Simulation summary

PET-OMAD-S (machine-learned potential) run on scandium tantalum carbide ScTaC2 (Fd-3m) finished: formation energy from the elements = -0.76 eV atom⁻¹